Simulation summary

A Cl atom (bonded to Ti, and to Al of the surface; Cl-Ti 2.66 Å, Cl-surface Al 2.30 Å) of intact adsorbed TiCl4 on amorphous Al2O3 with 7.2 F atoms/nm² (0.90 nm⁻² coverage) was studied in r²SCAN ΔSCF on r²SCAN+rVV10 geometries (remark: not checked against measurements; one small patch, and a learned potential made the glass; the surface is metastable, as it has a lower form; partly dissociated, with a bond stretched by over 18%; a bond of the surface opens), where its chemical shift ΔEb of the chlorine 2p3/2 binding energy relative to chlorine bonded to titanium in TiCl4 vapour equals 0.03 eV, its ΔBE_initial(Cl 2p3/2) vs. Cl bonded to Ti in TiCl4(g) equals 0.80 eV and its final-state contribution to the Cl 2p3/2 core-level shift relative to Cl bonded to Ti in gas-phase TiCl4 equals -0.77 eV. A Cl atom (in Cl4Mo; bonded to Mo; one of 2 alike) of the adsorbed product of the step MoCl5 → MoCl4* + Cl* on bare Al(111) (coverage 0.91 per nm²) was studied in PBEsol ΔSCF on r²SCAN+rVV10 geometries (remark: not checked against measurements; the product may have lower forms), where its Cl 2p3/2 BE shift (after adding the work function of the surface without adsorbates, reference: Cl attached to H in HCl vapor) equals -5.11 eV. A Cl atom (in Cl3Si; bonded to Si, and to Ru of the surface; one of 2 alike) of reacted SiCl4 (split into Cl3Si (on Ru) and Cl (on Ru)) on pristine Ru(0001) (0.99 nm⁻² coverage) was studied in r²SCAN ΔSCF on r²SCAN+rVV10 geometries (remark: not checked against measurements; other products may be lower), where its Cl 2p3/2 BE shift (after adding the work function of the surface without adsorbates, reference: Cl attached to Si in SiCl4 vapor) equals -2.51 eV, its initial-state contribution to the Cl 2p3/2 core-level shift relative to Cl bonded to Si in gas-phase SiCl4, with the work function of the adsorbate-free surface added equals 0.44 eV and its Cl 2p3/2 BE shift due to final-state effects, referenced to Cl bound to Si in SiCl4 vapor (WF of the adsorbate-free surface added to the BE) equals -2.95 eV. A Cl atom (bonded to Al; accepting an H bond from O; one of 2 alike) of intact adsorbed AlCl3 on amorphous InGaZnO4 with 6.9 OH per nm² (coverage 0.86 per nm²) was studied in r²SCAN ΔSCF on r²SCAN+rVV10 geometries (remark: not checked against measurements; one small patch, and a learned potential made the glass; the surface is metastable, as it has a lower form; a bond of the surface opens), where its chemical shift ΔEb of the chlorine 2p3/2 binding energy relative to chlorine bonded to aluminum in AlCl3 vapour equals -2.53 eV, its ΔBE_initial(Cl 2p3/2) vs. Cl bonded to Al in AlCl3(g) equals -1.48 eV and its final-state contribution to the Cl 2p3/2 core-level shift relative to Cl bonded to Al in gas-phase AlCl3 equals -1.05 eV.